Calculated properties

1. Ca2CuZn (space group R3m, No. 160): rVV10 elastic tensor component C13 17.07 GPa, elastic tensor component C33 30.79 GPa, elastic tensor component C44 10.78 GPa, polycrystalline Poisson's ratio ν (Hill average) 0.331
2. ZrAuGa2 (space group P4/mmm): GGA-PBEsol elastic tensor component C13 94.06 GPa, elastic tensor component C33 190.5 GPa, elastic tensor component C44 63.16 GPa, ħω_p (directional average) 5.002 eV, Drude ħω_p (ab-plane component) 4.702 eV, ħω_p,c 5.553 eV
3. K2AuH5 (space group I4mm): GGA-PBEsol elastic tensor component C13 9.95 GPa, elastic tensor component C33 24.14 GPa, elastic tensor component C44 8.65 GPa, polycrystalline Poisson's ratio ν (Hill average) 0.267, polycrystalline longitudinal sound velocity 2.713 km/s, shear sound speed (polycrystalline) 1.530 km/s
4. Al5P2As3 (space group I-4m2, No. 119): r²SCAN elastic tensor component C13 60.37 GPa, elastic tensor component C33 124.7 GPa, elastic tensor component C44 61.72 GPa, polycrystalline Poisson's ratio ν (Hill average) 0.256, empirically predicted hardness HV 7.231 GPa, polycrystalline longitudinal sound velocity 6.755 km/s
5. ZnSiN2 (space group R-3m): GGA-PBEsol elastic tensor component C13 102.8 GPa, elastic tensor component C33 500.0 GPa, elastic tensor component C44 65.81 GPa, polycrystalline Poisson's ratio ν (Hill average) 0.284, polycrystalline longitudinal sound velocity 8.443 km/s, shear sound speed (polycrystalline) 4.639 km/s
6. Al4P3As (space group P3m1, No. 156): PBEsol+D3(BJ) elastic tensor component C13 47.33 GPa, elastic tensor component C33 170.6 GPa, elastic tensor component C44 33.70 GPa, polycrystalline Poisson's ratio ν (Hill average) 0.293, empirically predicted hardness HV 6.346 GPa, polycrystalline longitudinal sound velocity 7.171 km/s
7. KLaSrF6 (space group P3, No. 143): r²SCAN (remark: doubtful) elastic tensor component C13 44.46 GPa, elastic tensor component C33 132.2 GPa, elastic tensor component C44 31.23 GPa, polycrystalline Poisson's ratio ν (Hill average) 0.303, polycrystalline longitudinal sound velocity 4.946 km/s, shear sound speed (polycrystalline) 2.630 km/s
8. RbK4AuSb2 (space group R-3m, No. 166): GGA-PBEsol elastic tensor component C13 5.55 GPa, elastic tensor component C33 41.28 GPa, elastic tensor component C44 2.02 GPa, polycrystalline Poisson's ratio ν (Hill average) 0.343
9. BaCaO2 (space group P6_3/mmc, No. 194): GGA-PBEsol elastic tensor component C13 50.38 GPa, elastic tensor component C33 190.5 GPa, elastic tensor component C44 46.77 GPa, polycrystalline Poisson's ratio ν (Hill average) 0.275, polycrystalline longitudinal sound velocity 5.467 km/s, shear sound speed (polycrystalline) 3.048 km/s
10. ZrZnSn2 (space group P4/mmm): HSE06 elastic tensor component C13 71.41 GPa, elastic tensor component C33 128.2 GPa, elastic tensor component C44 35.51 GPa, polycrystalline Poisson's ratio ν (Hill average) 0.402
11. BaVSbO6 (space group P312, No. 149): GGA-PBEsol elastic tensor component C13 51.07 GPa, elastic tensor component C33 102.2 GPa, elastic tensor component C44 32.43 GPa, polycrystalline Poisson's ratio ν (Hill average) 0.332, polycrystalline longitudinal sound velocity 5.278 km/s, shear sound speed (polycrystalline) 2.644 km/s
12. NiNbTe (space group P3m1, No. 156): BEEF-vdW elastic tensor component C13 89.76 GPa, elastic tensor component C33 92.55 GPa, elastic tensor component C44 33.59 GPa, polycrystalline Poisson's ratio ν (Hill average) 0.372, polycrystalline longitudinal sound velocity 4.097 km/s, shear sound speed (polycrystalline) 1.849 km/s
13. MgCd3STe3 (space group R3m, No. 160): GGA-PBEsol elastic tensor component C13 29.81 GPa, elastic tensor component C33 70.55 GPa, elastic tensor component C44 11.24 GPa, polycrystalline Poisson's ratio ν (Hill average) 0.356, polycrystalline longitudinal sound velocity 3.445 km/s, shear sound speed (polycrystalline) 1.629 km/s
14. RuPtAl2 (space group P4/mmm): optB88-vdW elastic tensor component C13 142.5 GPa, elastic tensor component C33 305.0 GPa, elastic tensor component C44 103.6 GPa, polycrystalline Poisson's ratio ν (Hill average) 0.280, polycrystalline longitudinal sound velocity 5.715 km/s, shear sound speed (polycrystalline) 3.158 km/s
15. CsMg4PAs2 (space group P4/mmm): optPBE-vdW elastic tensor component C13 11.28 GPa, elastic tensor component C33 43.42 GPa, elastic tensor component C44 12.48 GPa, polycrystalline Poisson's ratio ν (Hill average) 0.220, polycrystalline longitudinal sound velocity 4.224 km/s, shear sound speed (polycrystalline) 2.531 km/s
16. AgMn2AlO4 (space group I-42m, No. 121): GGA-PBEsol (remark: not the ground state) elastic tensor component C13 115.8 GPa, elastic tensor component C33 127.7 GPa, elastic tensor component C44 24.42 GPa, highest zone-center phonon frequency of the computed cell 697.7 cm-1, highest spin moment of any atom 4.079 μB, polycrystalline Poisson's ratio ν (Hill average) 0.444
17. TaNbGe (space group I4mm, No. 107): GGA-PBEsol elastic tensor component C13 119.7 GPa, elastic tensor component C33 375.9 GPa, elastic tensor component C44 82.77 GPa, ħω_p (directional average) 4.728 eV, Drude ħω_p (ab-plane component) 4.222 eV, ħω_p,c 5.606 eV
18. SnGe2Si3N8 (space group R-3m, No. 166): LDA elastic tensor component C13 80.77 GPa, elastic tensor component C33 584.0 GPa, elastic tensor component C44 184.5 GPa, polycrystalline Poisson's ratio ν (Hill average) 0.186, empirically predicted hardness HV 30.37 GPa, polycrystalline longitudinal sound velocity 9.445 km/s
19. W2IrRh (space group P4/mmm, No. 123): HSE06 elastic tensor component C13 221.6 GPa, elastic tensor component C33 615.0 GPa, elastic tensor component C44 237.6 GPa, polycrystalline Poisson's ratio ν (Hill average) 0.259, polycrystalline longitudinal sound velocity 5.746 km/s, shear sound speed (polycrystalline) 3.276 km/s
20. Ba4N2HBr (space group R-3m, No. 166): GGA-PBEsol elastic tensor component C13 24.13 GPa, elastic tensor component C33 65.14 GPa, elastic tensor component C44 20.64 GPa, polycrystalline Poisson's ratio ν (Hill average) 0.285, polycrystalline longitudinal sound velocity 3.497 km/s, shear sound speed (polycrystalline) 1.916 km/s
21. KHBr2 (space group R-3m, No. 166): GGA-PBEsol elastic tensor component C13 9.20 GPa, elastic tensor component C33 20.23 GPa, elastic tensor component C44 1.16 GPa, polycrystalline Poisson's ratio ν (Hill average) 0.427, polycrystalline longitudinal sound velocity 2.292 km/s
22. HgBeC4N4S4 (space group I-4, No. 82): GGA-PBEsol elastic tensor component C13 3.55 GPa, elastic tensor component C33 6.47 GPa, elastic tensor component C44 3.79 GPa, polycrystalline Poisson's ratio ν (Hill average) 0.248, polycrystalline longitudinal sound velocity 2.151 km/s, shear sound speed (polycrystalline) 1.246 km/s
23. Zr2TiVN4 (space group I4/mmm, No. 139): GGA-PBEsol (remark: not the ground state) elastic tensor component C13 107.6 GPa, elastic tensor component C33 611.6 GPa, elastic tensor component C44 127.3 GPa, highest spin moment of any atom 1.056 μB, polycrystalline Poisson's ratio ν (Hill average) 0.241, polycrystalline longitudinal sound velocity 8.488 km/s
24. Y2SiSe (space group P4/mmm, No. 123): HSEsol elastic tensor component C13 22.12 GPa, elastic tensor component C33 211.9 GPa, elastic tensor component C44 39.01 GPa, polycrystalline Poisson's ratio ν (Hill average) 0.241, polycrystalline longitudinal sound velocity 5.440 km/s, shear sound speed (polycrystalline) 3.178 km/s
25. Cd3ZnS3Te (space group R3m): vdW-DF elastic tensor component C13 37.70 GPa, elastic tensor component C33 83.16 GPa, elastic tensor component C44 12.33 GPa, polycrystalline Poisson's ratio ν (Hill average) 0.368, polycrystalline longitudinal sound velocity 3.857 km/s, shear sound speed (polycrystalline) 1.760 km/s
26. ScZrCu2 (space group P4mm): GGA-PBEsol elastic tensor component C13 87.45 GPa, elastic tensor component C33 143.1 GPa, elastic tensor component C44 63.80 GPa, polycrystalline Poisson's ratio ν (Hill average) 0.310, polycrystalline longitudinal sound velocity 5.050 km/s, shear sound speed (polycrystalline) 2.651 km/s
27. TiVN (space group P4/mmm, No. 123): GGA-PBEsol elastic tensor component C13 187.7 GPa, elastic tensor component C33 492.9 GPa, elastic tensor component C44 49.44 GPa, ħω_p (directional average) 4.617 eV, Drude ħω_p (ab-plane component) 4.599 eV, ħω_p,c 4.652 eV
28. CaAgZn2 (space group R-3m, No. 166): GGA-PBEsol elastic tensor component C13 23.48 GPa, elastic tensor component C33 42.25 GPa, elastic tensor component C44 19.08 GPa, ħω_p (directional average) 6.340 eV, Drude ħω_p (ab-plane component) 6.945 eV, ħω_p,c 4.909 eV
29. CsZnSb (space group P-6m2, No. 187): GGA-PBEsol elastic tensor component C13 7.50 GPa, elastic tensor component C33 39.60 GPa, elastic tensor component C44 11.67 GPa, polycrystalline Poisson's ratio ν (Hill average) 0.232, polycrystalline longitudinal sound velocity 3.175 km/s, shear sound speed (polycrystalline) 1.876 km/s
30. Ca3Zn5O8 (space group P3m1): GGA-PBEsol elastic tensor component C13 86.64 GPa, elastic tensor component C33 156.1 GPa, elastic tensor component C44 14.26 GPa, polycrystalline Poisson's ratio ν (Hill average) 0.400, polycrystalline longitudinal sound velocity 5.654 km/s, shear sound speed (polycrystalline) 2.309 km/s
31. Ga6Se5S (space group P3m1, No. 156): HSE06+D3(BJ) elastic tensor component C13 13.28 GPa, elastic tensor component C33 45.51 GPa, elastic tensor component C44 13.32 GPa, polycrystalline Poisson's ratio ν (Hill average) 0.238
32. Au2AgSn (space group P4/mmm, No. 123): GGA-PBEsol elastic tensor component C13 103.0 GPa, elastic tensor component C33 170.1 GPa, elastic tensor component C44 34.21 GPa, polycrystalline Poisson's ratio ν (Hill average) 0.403